compound  space group  case  method  result
ordered Rh₂NiAl₀.₅In₂.₅  I4/mmm  with the lattice vectors of Co₄Ni₂AlIn₅  PBEsol  lowest ω_opt(Γ) (< 0 if imaginary) 96.74 cm-1
Zr₂PdN  R3m  -  PBEsol  lowest ω_opt(Γ) (< 0 if imaginary) 86.57 cm-1; phonon-limited in-plane resistivity ρab at 300 K 34.51 uOhm cm; ρph(300 K) along c 175.6 uOhm cm; EPC constant λ 0.433; 300 K electron mean free path 3.686 nm